{"compound": "Cs6OBr3Cl", "space_group": "R-3c", "method": "SevenNet-0 (machine-learned potential)", "Debye characteristic temperature from elastic data [K]": 109.7}
{"compound": "In2Ga2AlAs5", "space_group": "Cm", "method": "PET-OMat-S (machine-learned potential)", "Debye characteristic temperature from elastic data [K]": 284.4}
{"compound": "ordered Sc0.25Al0.75N", "space_group": "No. 221", "method": "PET-MAD-S 1.6 (machine-learned potential)", "Debye characteristic temperature from elastic data [K]": 1100}
{"compound": "GaTa3Zn", "space_group": "No. 65", "method": "PET-OMat-S (machine-learned potential)", "Debye characteristic temperature from elastic data [K]": 346.3}
{"compound": "In2GaSb3", "space_group": "Imm2", "method": "PET-OMAD-S (machine-learned potential)", "Debye characteristic temperature from elastic data [K]": 205.3}
{"compound": "Pb4Te2SSe", "space_group": "No. 47", "method": "DFT-PBEsol", "Debye characteristic temperature from elastic data [K]": 197.9}
{"compound": "AlIn2BP4", "space_group": "No. 8", "method": "DFT-PBEsol", "Debye characteristic temperature from elastic data [K]": 391.3}
{"compound": "Sn2KRbO3", "space_group": "No. 166", "method": "PBE+D3(BJ)", "Debye characteristic temperature from elastic data [K]": 245.2}